DFT results

DFT-PBEsol gives a neutral vacancy on the Al sublattice (V_{Al}) (4-fold site) in BaZnAl3 (space group I4mm) (45-site supercell, all Δμ = 0 relative to the elemental phases) an E_form of 1.53 eV.
DFT-PBEsol predicts that neutral H in an interstitial position (H_{i}) in hexagonal close-packed Ru (36-site supercell, all Δμ = 0 relative to the elemental phases) has an E_form of 0.15 eV.
HSE06+D3(BJ) predicts that a neutral S vacancy (next to 1 Hf and 2 V) in Hf2VSnS8 (space group P2/m) (36-atom cell, from the pure elements) (remark: doubtful: it includes the strain energy of another functional's geometry) has an E_form of 1.19 eV.
DFT-r2SCAN predicts that a neutral Ni-on-Ag antisite (Ni_{Ag}) (site 2 of 2) in NiAg2Al4 (space group I4mm) (35-site supercell, all Δμ = 0 relative to the elemental phases) has an E_form of -0.69 eV.
MS0 gives neutral N in an interstitial position (N_{i}) in Y3Sc3IrTe2 (space group P31m) (27-site supercell, all Δμ = 0 relative to the elemental phases) (remark: doubtful: it includes the strain energy of another functional's geometry) an E_form of -2.46 eV.
r2SCAN+rVV10+SOC gives a neutral Zr vacancy (site 3 of 3) in Zr3Ta2AlC2 (space group P3m1) (32-atom cell, from the pure elements) an E_form of 4.68 eV.
DFT-PBEsol gives a neutral vacancy on the vanadium sublattice (v_{V}) (site 3 of 4) in V15Rh (space group Pm-3m) (supercell of 32 atoms, under vanadium-rich conditions) an E_form of 2.88 eV.
DFT (LDA) predicts that the neutral Cu self-interstitial (Cu_{i}) in TiCuSb (space group I4/mmm) (30-site supercell, all Δμ = 0 relative to the elemental phases) (remark: doubtful: it includes the strain energy of another functional's geometry) has an E_form of 0.80 eV.
rVV10 gives a neutral vacancy on the Sb sublattice (V_{Sb}) (site 2 of 2) in In7P2As2Sb3 (space group I-4m2) (28-site supercell, all Δμ = 0 relative to the elemental phases) (remark: doubtful: it includes the strain energy of another functional's geometry) an E_form of 1.45 eV.
DFT-PBEsol gives a neutral vacancy on the Zr sublattice (V_{Zr}) (8-fold site) in Zr3CoSi3 (space group C2/m) (42-site supercell, all Δμ = 0 relative to the elemental phases) an E_form of 4.14 eV.
DFT-r2SCAN predicts that a neutral Al-on-Ti antisite (Al_{Ti}) in Ti2AlC (space group R-3m) (28-site supercell, all Δμ = 0 relative to the elemental phases) has an E_form of 1.73 eV.
DFT (LDA) predicts that a neutral B-on-Ni antisite (B_{Ni}) in Cr2NiB2 (space group P4/mbm) (40-site supercell, all Δμ = 0 relative to the elemental phases) (remark: doubtful: it includes the strain energy of another functional's geometry) has an E_form of 1.24 eV.